Computed values

VMo3N4 [P-3m1], neutral Mo-on-V antisite, 32-atom cell, from the pure elements
functional: RPBE
remark: doubtful: it includes the strain energy of another functional's geometry
formation energy: 1.69 eV

W2S3Se [P3m1, no. 156], point defect V_S^0 (site 3 of 3), 24-atom cell, from the pure elements
functional: PET-MAD-S 1.6+D3(BJ) (machine-learned potential)
formation energy: 3.86 eV

Sb2OTe2 [C2/m], neutral Sb-on-Te antisite (site 2 of 2), 30-atom cell, from the pure elements
functional: MACE-MPA-0+D3(BJ) (machine-learned potential)
formation energy: 0.79 eV

HfZr [P-6m2, no. 187], point defect V_Zr^0, 36-atom cell, Zr-rich
functional: PET-OMAD-S (machine-learned potential)
formation energy: 2.14 eV

Ge4SSe3 [Pm, no. 6], point defect Se_Ge^0 (site 3 of 4), 32-atom cell, from the pure elements
functional: LDA
remark: doubtful: it includes the strain energy of another functional's geometry
formation energy: 1.28 eV

6H-ZnS [P63mc], neutral S vacancy (site 2 of 3), 36-atom cell, Zn-rich
functional: PET-OMAD-S (machine-learned potential)
formation energy: 2.04 eV

Nb6AlIn [Pm-3, no. 200], point defect V_Al^0, 32-atom cell, from the pure elements
functional: rSCAN
remark: doubtful: it includes the strain energy of another functional's geometry
formation energy: 4.16 eV

WMoB4 [R3m, no. 160], point defect V_B^0 (site 3 of 4), 24-atom cell, from the pure elements
functional: PW91
remark: doubtful: it includes the strain energy of another functional's geometry
formation energy: -0.09 eV

Li4Mg2PbSn [R-3m, no. 166], point defect Li_Sn^0, 32-atom cell, from the pure elements
functional: PET-OMAD-S (machine-learned potential)
formation energy: 1.36 eV

GeSi5N8 [Pm, no. 6], point defect V_N^0 (site 8 of 8), 28-atom cell, from the pure elements
functional: PBE
formation energy: 5.37 eV

SnSi4C5 [P3m1, no. 156], point defect V_Si^0 (site 4 of 4), 30-atom cell, from the pure elements
functional: SevenNet-0 (machine-learned potential)
formation energy: 7.93 eV

GeSn5N8 [F-43m, no. 216], point defect V_N^0 (next to 4 Sn), 28-atom cell, from the pure elements
functional: SevenNet-0 (machine-learned potential)
formation energy: 0.92 eV

cuprite-type Au2O, point defect V_O^0, 24-atom cell, Au-rich
functional: MS2
remark: doubtful: it includes the strain energy of another functional's geometry
formation energy: 0.16 eV

tetragonal WSi2 [I4/mmm], neutral C interstitial, 27-atom cell, W-rich
functional: LDA
formation energy: 4.56 eV

CoNiSi4 [R-3m], neutral Co-on-Ni antisite, 24-atom cell, from the pure elements
functional: MACE-MPA-0 (machine-learned potential)
formation energy: -0.39 eV

W4SeS7, point defect V_S^0 (site 1 of 3) in a sheet, 36-atom cell, from the pure elements
functional: PET-MAD-S 1.6+D3(BJ) (machine-learned potential)
formation energy: 3.29 eV

Zr2Sn2S5Se3 [Cm], neutral Se-on-Sn antisite (next to 5 S and 1 Se), 24-atom cell, from the pure elements
functional: SevenNet-0+D3(BJ) (machine-learned potential)
formation energy: 2.12 eV

Ta3Nb [Fm-3m], neutral Nb-on-Ta antisite (next to 4 Nb and 4 Ta), 32-atom cell, Nb-rich
functional: PBEsol
formation energy: -0.03 eV

Ti2PtNiSi2 [Pmn21], neutral Pt vacancy, 24-atom cell, from the pure elements
functional: PBEsol
formation energy: 3.00 eV

β-MgCl2 [P-3m1], neutral Cl vacancy, under +1% of biaxial strain in the (0001) plane, 27-atom cell, Mg-rich
functional: PBEsol
remark: doubtful: it includes the strain energy of another functional's geometry
formation energy: 1.69 eV

InGaTe2 [P-6m2], neutral Ga-on-Te antisite (next to 3 In), 32-atom cell, from the pure elements
functional: PET-OMat-S+D3(BJ) (machine-learned potential)
formation energy: 2.12 eV

Ti2SeS [Imm2, no. 44], point defect H_i^0, 32-atom cell, from the pure elements
functional: r2SCAN
formation energy: -0.14 eV

GaSe [P-6m2, no. 187], point defect V_Ga^0 (site 2 of 2), 32-atom cell, Se-rich
functional: PBE+D3(BJ)
formation energy: 1.55 eV

Hf2IrAgSn2 [R3m, no. 160], point defect Hf_i^0, 24-atom cell, from the pure elements
functional: PET-OMat-S (machine-learned potential)
formation energy: 1.31 eV

SnSiO4 [Cmmm, no. 65], point defect V_Si^0, 24-atom cell, from the pure elements
functional: PBE
formation energy: 12.66 eV

InGaAl2N4 [Pm, no. 6], point defect V_N^0 (next to 3 Al and 1 Ga), 32-atom cell, from the pure elements
functional: r2SCAN
formation energy: 5.86 eV

MgC4H4O4 [C2, no. 5], point defect V_O^0 (site 2 of 2), 26-atom cell, from the pure elements
functional: LDA
remark: doubtful: it includes the strain energy of another functional's geometry
formation energy: 5.35 eV

YSc2N3 [Pmmm, no. 47], point defect V_N^0 (site 1 of 4), 24-atom cell, from the pure elements
functional: PBEsol
formation energy: 3.44 eV

wurtzite ZnO [P6_3mc, no. 186], point defect V_Zn^0, 36-atom cell, Zn-rich
functional: PBEsol
formation energy: 5.45 eV

TiTaAl6 [Cmmm], neutral N interstitial, 32-atom cell, from the pure elements
functional: PBE
remark: doubtful: it includes the strain energy of another functional's geometry
formation energy: 0.20 eV

NaAu2 [Fd-3m, no. 227], point defect V_Na^0, 24-atom cell, Na-rich
functional: PBEsol
remark: doubtful: it includes the strain energy of another functional's geometry
formation energy: 1.76 eV

TiTaSi2 [Immm, no. 71], point defect Ta_Ti^0, under +1% of biaxial strain in the (010) plane (on the ordered crystal's own axes), 32-atom cell, from the pure elements
functional: MACE-MPA-0 (machine-learned potential)
formation energy: 0.66 eV